detailed balance with unit sticking on optB88-vdW//rev-vdW-DF2 run on MoOCl4 adsorbed on Si-terminated hexagonal MoSi2(10-11) (remark: the same calculation in rev-vdW-DF2 missed its lab check on binding energies) finished: log10 of the desorption rate constant in s⁻¹ (200 °C) = -15.7, log10 of the desorption rate constant in s⁻¹ (300 °C) = -9.8, log10 of the desorption rate constant in s⁻¹ (400 °C) = -5.7
detailed balance with unit sticking on RPBE//rev-vdW-DF2 run on AlH2(iPr-amd) adsorbed on Al/Co-terminated CoAl(110), iPr-amd: N,N'-diisopropylacetamidinate (remark: the same calculation in rev-vdW-DF2 missed its lab check on binding energies) finished: log10 of the desorption rate constant in s⁻¹ (200 °C) = -8.0, log10 of the desorption rate constant in s⁻¹ (300 °C) = -3.4, log10 of the desorption rate constant in s⁻¹ (400 °C) = -0.2
detailed balance with unit sticking on optB88-vdW//rev-vdW-DF2 run on HCHO* on Si-terminated NiSi2(111) (remark: the same calculation in rev-vdW-DF2 missed its lab check on binding energies) finished: log10 of the desorption rate constant in s⁻¹ (200 °C) = 1.8, log10 of the desorption rate constant in s⁻¹ (300 °C) = 4.5, log10 of the desorption rate constant in s⁻¹ (400 °C) = 6.3
detailed balance with unit sticking on RPBE//rev-vdW-DF2 run on CH3CCH* on Al-terminated Al3Ti(110) (remark: the same calculation in rev-vdW-DF2 missed its lab check on binding energies) finished: log10 of the desorption rate constant in s⁻¹ (200 °C) = 6.5, log10 of the desorption rate constant in s⁻¹ (300 °C) = 8.4, log10 of the desorption rate constant in s⁻¹ (400 °C) = 9.7
detailed balance with unit sticking on r2SCAN+rVV10//rev-vdW-DF2 run on CH3Cl on Si-terminated C54-TiSi2(111) (remark: the same calculation in rev-vdW-DF2 missed its lab check on binding energies) finished: log10 of the desorption rate constant in s⁻¹ (200 °C) = 12.1, log10 of the desorption rate constant in s⁻¹ (300 °C) = 12.5, log10 of the desorption rate constant in s⁻¹ (400 °C) = 12.8
detailed balance with unit sticking on rev-vdW-DF2 run on Co(CO)4 on Co(0001) (remark: this method missed its lab check on binding energies; a ligand is bound by another atom than usual) finished: log10 of the desorption rate constant in s⁻¹ (200 °C) = -18.9, log10 of the desorption rate constant in s⁻¹ (300 °C) = -12.1, log10 of the desorption rate constant in s⁻¹ (400 °C) = -7.4
detailed balance with unit sticking on RPBE//rev-vdW-DF2 run on SiH3N(CH3)2 on W(110) (remark: the same calculation in rev-vdW-DF2 missed its lab check on binding energies) finished: log10 of the desorption rate constant in s⁻¹ (200 °C) = -2.4, log10 of the desorption rate constant in s⁻¹ (300 °C) = 1.4, log10 of the desorption rate constant in s⁻¹ (400 °C) = 3.9
detailed balance with unit sticking on RPBE//rev-vdW-DF2 run on Si-terminated PtSi(011) with an adsorbed Cl atom (axes b < a < c) (remark: the same calculation in rev-vdW-DF2 missed its lab check on binding energies) finished: log10 of the desorption rate constant in s⁻¹ (200 °C) = -22.5, log10 of the desorption rate constant in s⁻¹ (300 °C) = -16.1, log10 of the desorption rate constant in s⁻¹ (400 °C) = -11.6
detailed balance with unit sticking on rev-vdW-DF2 run on SiFI3 adsorbed on Si-terminated Mo3Si(110) (remark: this method missed its lab check on binding energies; some starts fell apart, so it may be short-lived) finished: log10 of the desorption rate constant in s⁻¹ (200 °C) = -7.1, log10 of the desorption rate constant in s⁻¹ (300 °C) = -2.9, log10 of the desorption rate constant in s⁻¹ (400 °C) = 0.1
detailed balance with unit sticking on rev-vdW-DF2 run on AlFI2 adsorbed on Al-terminated γ-TiAl(110) (remark: this method missed its lab check on binding energies; some starts fell apart, so it may be short-lived) finished: log10 of the desorption rate constant in s⁻¹ (200 °C) = -6.7, log10 of the desorption rate constant in s⁻¹ (300 °C) = -2.5, log10 of the desorption rate constant in s⁻¹ (400 °C) = 0.4
detailed balance with unit sticking on r2SCAN+rVV10//rev-vdW-DF2 run on BCl3 on Rh(111) (remark: the same calculation in rev-vdW-DF2 missed its lab check on binding energies; the slab's lower magnetic state isn't used) finished: log10 of the desorption rate constant in s⁻¹ (200 °C) = -1.9, log10 of the desorption rate constant in s⁻¹ (300 °C) = 1.2, log10 of the desorption rate constant in s⁻¹ (400 °C) = 3.4
detailed balance with unit sticking on rev-vdW-DF2 run on Al(CH3CH(CH2)CH3)2Cl adsorbed on Al/Ni-terminated NiAl(110) (remark: this method missed its lab check on binding energies) finished: log10 of the desorption rate constant in s⁻¹ (200 °C) = 2.4, log10 of the desorption rate constant in s⁻¹ (300 °C) = 5.2, log10 of the desorption rate constant in s⁻¹ (400 °C) = 7.1
detailed balance with unit sticking on r2SCAN+rVV10//rev-vdW-DF2 run on cyclo[CH(CH2CH3)CH2CH2CH2CH2]* on Ni(111) (remark: the same calculation in rev-vdW-DF2 missed its lab check on binding energies) finished: log10 of the desorption rate constant in s⁻¹ (200 °C) = 7.3, log10 of the desorption rate constant in s⁻¹ (300 °C) = 8.9, log10 of the desorption rate constant in s⁻¹ (400 °C) = 10.0
detailed balance with unit sticking on optB88-vdW//rev-vdW-DF2 run on CO adsorbate on the Al/Ir-terminated IrAl(110) facet (remark: the same calculation in rev-vdW-DF2 missed its lab check on binding energies) finished: log10 of the desorption rate constant in s⁻¹ (200 °C) = -5.8, log10 of the desorption rate constant in s⁻¹ (300 °C) = -2.1, log10 of the desorption rate constant in s⁻¹ (400 °C) = 0.6
detailed balance with unit sticking on r2SCAN+rVV10//rev-vdW-DF2 run on SiH4 adsorbed on Si-terminated TaSi2(10-12) (remark: the same calculation in rev-vdW-DF2 missed its lab check on binding energies; some starts fell apart, so it may be short-lived) finished: log10 of the desorption rate constant in s⁻¹ (200 °C) = 6.9, log10 of the desorption rate constant in s⁻¹ (300 °C) = 8.5, log10 of the desorption rate constant in s⁻¹ (400 °C) = 9.6
detailed balance with unit sticking on rev-vdW-DF2 run on adsorbed Si(CH3)3(OC(CH3)(CHC(CH3)(O))) species on the (0001) facet of Ru (remark: this method missed its lab check on binding energies) finished: log10 of the desorption rate constant in s⁻¹ (200 °C) = -6.3, log10 of the desorption rate constant in s⁻¹ (300 °C) = -1.6, log10 of the desorption rate constant in s⁻¹ (400 °C) = 1.7
detailed balance with unit sticking on r2SCAN+rVV10//rev-vdW-DF2 run on PtO on Pt(111) (remark: the same calculation in rev-vdW-DF2 missed its lab check on binding energies) finished: log10 of the desorption rate constant in s⁻¹ (200 °C) = -27.8, log10 of the desorption rate constant in s⁻¹ (300 °C) = -20.1, log10 of the desorption rate constant in s⁻¹ (400 °C) = -14.7
detailed balance with unit sticking on optB88-vdW//rev-vdW-DF2 run on SiCl3N(C(CH3)(NCH3))(CH3)/δ-Ni2Si(100) (Ni-terminated, cell axes b < a < c) (remark: the same calculation in rev-vdW-DF2 missed its lab check on binding energies; a lower, chelated state may have been missed; some starts fell apart, so it may be short-lived) finished: log10 of the desorption rate constant in s⁻¹ (200 °C) = 3.3, log10 of the desorption rate constant in s⁻¹ (300 °C) = 6.1, log10 of the desorption rate constant in s⁻¹ (400 °C) = 8.0
detailed balance with unit sticking on optB88-vdW//rev-vdW-DF2 run on Si2H6 on Mo(321) (remark: the same calculation in rev-vdW-DF2 missed its lab check on binding energies; some starts fell apart, so it may be short-lived) finished: log10 of the desorption rate constant in s⁻¹ (200 °C) = -10.5, log10 of the desorption rate constant in s⁻¹ (300 °C) = -5.7, log10 of the desorption rate constant in s⁻¹ (400 °C) = -2.4
detailed balance with unit sticking on optB88-vdW//rev-vdW-DF2 run on AlBr3 adsorbed on Al/Sc-terminated Al3Sc(111) (remark: the same calculation in rev-vdW-DF2 missed its lab check on binding energies) finished: log10 of the desorption rate constant in s⁻¹ (200 °C) = -5.1, log10 of the desorption rate constant in s⁻¹ (300 °C) = -1.4, log10 of the desorption rate constant in s⁻¹ (400 °C) = 1.1
detailed balance with unit sticking on r2SCAN+rVV10//rev-vdW-DF2 run on C2H6 on Ir(111) (remark: the same calculation in rev-vdW-DF2 missed its lab check on binding energies) finished: log10 of the desorption rate constant in s⁻¹ (200 °C) = 10.6, log10 of the desorption rate constant in s⁻¹ (300 °C) = 11.1, log10 of the desorption rate constant in s⁻¹ (400 °C) = 11.4
detailed balance with unit sticking on optB88-vdW//rev-vdW-DF2 run on CH3NH2 on Al-terminated θ-CuAl2(001) (remark: the same calculation in rev-vdW-DF2 missed its lab check on binding energies) finished: log10 of the desorption rate constant in s⁻¹ (200 °C) = 5.3, log10 of the desorption rate constant in s⁻¹ (300 °C) = 7.2, log10 of the desorption rate constant in s⁻¹ (400 °C) = 8.5
detailed balance with unit sticking on RPBE//rev-vdW-DF2 run on CH3* on Al-terminated Al3Ta(110) (remark: the same calculation in rev-vdW-DF2 missed its lab check on binding energies) finished: log10 of the desorption rate constant in s⁻¹ (200 °C) = -2.7, log10 of the desorption rate constant in s⁻¹ (300 °C) = 0.4, log10 of the desorption rate constant in s⁻¹ (400 °C) = 2.6
detailed balance with unit sticking on RPBE//rev-vdW-DF2 run on SiCl2 adsorbed on Si-terminated Mo5Si3(110) (remark: the same calculation in rev-vdW-DF2 missed its lab check on binding energies) finished: log10 of the desorption rate constant in s⁻¹ (200 °C) = -1.6, log10 of the desorption rate constant in s⁻¹ (300 °C) = 1.6, log10 of the desorption rate constant in s⁻¹ (400 °C) = 3.8
detailed balance with unit sticking on rev-vdW-DF2 run on Rh(CH2CHCH2)(CO)2 adsorbed on Al/Rh-terminated RhAl(110) (remark: this method missed its lab check on binding energies) finished: log10 of the desorption rate constant in s⁻¹ (200 °C) = -12.1, log10 of the desorption rate constant in s⁻¹ (300 °C) = -6.8, log10 of the desorption rate constant in s⁻¹ (400 °C) = -3.1